First-principles data

PBEsol on r2SCAN geometries gives substitutional Re on the Ti site in amorphous TiSi (sample mean, one value per site) (remark: not checked against measurements; a learned potential made the glass; some hops differ from the host atom's; sites were chosen for an easy hop of the host's atom) a defect-pair binding energy with a neighbouring V_Ti (positive: attractive, negative: repulsive) of -0.24 eV and an excess activation energy of vacancy-mediated hopping over Ti's own (hop barrier difference less vacancy binding) of 0.54 eV.
r2SCAN meta-GGA predicts that the (Zn_Ga + V_Ga) complex in InGaZnO4 [P2/m, monoclinic] (cation-ordered structure, total magnetic moment 3 μB for q = +1 and 2 μB for q = 0, metastable configuration at q = +1) (remark: the same atoms are lower as another defect; one charge would lose its carrier to a band; one vibration describes it poorly; such values missed their lab check) has a ħΩ (charge +1, +1/0 configuration coordinate) of 11 meV, a S (q = 0, from the q = +1 geometry) of 13, a ħΩ (charge 0, +1/0 configuration coordinate) of 14 meV and an emission FWHM at 0 K for electron capture in charge state +1 of 0.32 eV.
r2SCAN meta-GGA gives the (Be_B + V_N) complex in BN [F-43m, cubic] (q = +2) (remark: such values missed their lab check) an initial-state N 1s core-level binding-energy shift relative to the perfect crystal, averaged over 3 atoms 1.9 Å from the defect center of 0.25 eV, an initial-state N 1s core-level binding-energy shift relative to the perfect crystal, averaged over 3 atoms 2.7 Å from the defect center of 1.67 eV and an initial-state N 1s core-level binding-energy shift relative to the perfect crystal, averaged over 3 atoms 3.3 Å from the defect center of 1.78 eV.
r2SCAN meta-GGA predicts that a Ga atom (bonded to 5 O; 3.94 Å from the defect) at an O vacancy holding one H (charge -1; as H on metal; the missing O was bonded to 1 In and 2 Ga; nearest metals Ga at 1.3 Å, Ga at 2.0 Å, In at 2.2 Å, Ga at 3.5 Å and Ga at 3.6 Å) in amorphous In-Ga mixed oxide with a molar In-to-Ga ratio of 1:5 (remark: such values missed their lab check; a learned potential made the glass; metals trap two of the electrons, and in HSE06 such forms are almost never as stable as charge +1) has a ⁷¹Ga QCC (C_Q) of 21.1 MHz and an asymmetry parameter η of the electric field gradient tensor of 0.77.
RPBE//r2SCAN+rVV10 predicts that the removal of one surface atom as CCl(g) on diamond(111), with one H on each top C atom, after adsorbing 1.1 HCl per nm² (0.88 nm² cell) (remark: not checked against measurements; a rebuilt layer, which a real surface needn't reach; an upper bound) has a minimum removal energy over the sites sampled, any ligands coming from the surface of 8.78 eV.
r2SCAN meta-GGA predicts that the Cd_Ni defect in NiSi2 [Fm-3m, cubic] (rich limits from the elemental reference phases or the onset of spontaneous vacancy formation, neglecting secondary compound phases) (remark: not checked against measurements) has a dissolution energy of Cd from bulk Cd (Ni-rich) of 4.70 eV and a dissolution energy of Cd from bulk Cd (Si-rich) of 4.36 eV.
DFT (PBEsol) gives Co substituting for Al at the Al3Sc(111)/Ti-terminated TiN(111) coincidence interface (A = 0.87 nm² per solute, coincidence lattice of 1:4 surface meshes, azimuthal rotation 0°, TiN strained by -3.4% and -3.4%) (remark: not checked against measurements; an idealized interface, with no sites tried inside the TiN) an energy of the solute at its most stable segregation site minus that on a substitutional site in bulk Al3Sc of 0.30 eV.
HSE06 hybrid DFT predicts that complex of one oxygen vacancy and 2 fluorine atoms near the a-HfO2/a-InGaZnO4 interface (5.7 Å deep in a-HfO2, measured from interface 1) (remark: one site in one model; includes a wider rearrangement of the stack; involves a charge at which the stack's own anions bond to each other; this method missed its lab check) has a thermodynamic transition level ε(+2/0) relative to the valence band maximum of amorphous InGaZnO4 of 1.27 eV.
HSE06 ΔSCF on r2SCAN geometries predicts that N on Se's site next to Nb on W's site in 2H-WSe2 [P63/mmc] (2H polytype, at the measured lattice, charge 0, atom: Nb with 1 N at 2.02 Å and 5 Se at 2.58 to 2.62 Å, part of the defect) (remark: such values missed their lab check, which had only other elements) has a Nb 3d binding energy minus that of niobium substituting for tungsten in charge state -1 of 0.60 eV.
rev-vdW-DF2 predicts that an ordered monolayer of the carboxylic acid C13H23F3O2 (R-COOH → RCOO* + ½ H2, R = 12,12,12-trifluorododecyl) on adsorbate-free Ag(111) surface (3.47 molecules/nm², 1 per cell) (remark: not checked against measurements) has a ΔE_rxn per molecule (vs uncoated surface + gas, negative if favourable) of -1.21 eV, a reaction energy per unit area relative to the uncoated surface and gas-phase molecules (negative = favorable) of -4.2 eV/nm² and a work function of the bare surface of 4.81 eV.
r2SCAN meta-GGA predicts that the (Al_Zr + Ta_Hf) complex in ordered Hf0.5Zr0.5O2 [Pc, monoclinic] (polar orthorhombic phase, Hf and Zr in alternate (001) planes, charge 0, atom: O with 1 Ta at 1.94 Å, 1 Zr at 2.06 Å and 1 Hf at 2.17 Å, 1.9 Å from the defect) has a net Bader charge on O in the ground state of -1.23 e and a Δq_Bader(O) relative to the pristine bulk of 0.11 e.
RPBE ΔSCF on r2SCAN+rVV10 geometries predicts that a C atom (in CH3; bonded to 3 H, and to 3 Ta of the surface; one of 2 alike) of the adsorbed product of the step AlMe2* → AlMe* + Me* (earlier: AlMe3 monomer dissociates at its bond to Me) on bare Ta(110) slab (adsorbed at a surface density of 0.81 × 10¹⁴ per cm²) (remark: its lab check passed, but had no case like this; the product may have lower forms) has a binding energy of the C 1s photoemission line (zero at the Fermi level, calibrated using one measured line) of 284.13 eV.